DFT results

Calculations on WRh2 (Cmcm) with PBEsol+DMFT yield a largest lasting moment of a d shell in the paramagnet of 0.050 μB, a largest instantaneous moment of a d shell of 1.272 μB and a mass enhancement of the quasiparticles of 1.091.
Calculations on TiAgAl2 (Fm-3m) with PBEsol+DMFT yield a largest lasting moment of a d shell in the paramagnet of 0.660 μB, a largest instantaneous moment of a d shell of 1.803 μB and a mass enhancement of the quasiparticles of 1.516.
With PBEsol+DMFT, we obtain for cubic Co4Al3Si4 (I-43m) a largest lasting moment of a d shell in the paramagnet of 0.085 μB, a largest instantaneous moment of a d shell of 1.316 μB and a mass enhancement of the quasiparticles of 1.211.
With PBEsol+DMFT, we obtain for W5Mo3 (Pm) a largest lasting moment of a d shell in the paramagnet of 0.083 μB, a largest instantaneous moment of a d shell of 1.748 μB and a mass enhancement of the quasiparticles of 1.044.